formula, symmetry, functional, result
LaZn2Al, Amm2, r2SCAN, N(EF) 0.30 per eV per atom
La2CuPtO6, C2/m, r2SCAN shifted to the HSE06 gap, long-wavelength refractive index 2.41; optical dielectric constant 5.80; 589 nm refractive index 2.55; zero-frequency electronic birefringence Δn(0) 0.169; 589 nm birefringence 0.249; Abbe value 10
Ni8Al2As, Immm, r2SCAN, hyperbolic bandwidth 0.00 eV; absorptive part ε2 of the interband dielectric function averaged from 800 to 2500 nm 43
Sr5Ga2As, I4/mcm, r2SCAN, absolute value of the nuclear quadrupole coupling constant of arsenic 18.6 MHz; highest ν_NQR(As) 9.28 MHz
LaIn2Ge, P4/mmm, r2SCAN, hyperbolic bandwidth 0.00 eV; absorptive part ε2 of the interband dielectric function averaged from 800 to 2500 nm 45
Ni3Ir, Pnma, r2SCAN, DOS at the Fermi level (SOC included) 1.02 per eV per atom; E_coh (SOC) 5.02 eV atom⁻¹
KMgPO4, P21/c, r2SCAN shifted to the HSE06 gap, direct absorption edge (α = 1 μm⁻¹) 7.73 eV; calculated absorption onset relative to the band gap 1.23 eV; direct absorption edge (α = 10 μm⁻¹) 8.35 eV; direct contribution to the absorption coefficient at 589 nm 0.00 per μm; maximum theoretical PV efficiency for a 0.5-micrometer-thick absorber (direct absorption only) 0.0 %
AgScSnSe3, Pnma, r2SCAN+rVV10, effective hole mass along the crystallographic c axis 0.85 mₑ; effective mass of holes in the a direction 0.86 mₑ; effective mass of holes in the b direction 2.1 mₑ
Sr3Au4Zn4, Immm, r2SCAN, atomic volume 23.4 A^3/atom
BaMgPtAl, R3m, r2SCAN, real part ε1 of the complex permittivity for 633 nm light -8.3; imaginary dielectric function ε2(633 nm) 10
K3IrCl7, Cm, r2SCAN+rVV10 shifted to the HSE06 gap, long-wavelength refractive index 2.04; optical dielectric constant 4.16; 589 nm refractive index 2.13; zero-frequency electronic birefringence Δn(0) 0.232; 589 nm birefringence 1.133; direct absorption edge (α = 1 μm⁻¹) 1.38 eV
LiGdCu2F8, I222, r2SCAN shifted to the HSE06 gap, long-wavelength refractive index 1.51; optical dielectric constant 2.29; 589 nm refractive index 1.52; zero-frequency electronic birefringence Δn(0) 0.028; 589 nm birefringence 0.029; Abbe value 81
Rb3(B12H12)Br, R-3m, r2SCAN, energy above the convex hull 0.0 meV atom⁻¹; cohesive energy (E_coh) 4.31 eV atom⁻¹; mass per unit volume 2.33 g cm⁻³
LaIBr2, Cmcm, r2SCAN+rVV10 shifted to the HSE06 gap, refractive index at 589 nm for light polarized along a 2.34; refractive index n along [010] at λ = 589 nm 2.27; real part of the refractive index for E ∥ c at 589 nm 2.23
BaZn2O3, Immm, r2SCAN, bulk modulus B 128 GPa
PmScS3, Pnma, r2SCAN, energy separation ΔE to the next valence band 0.06 eV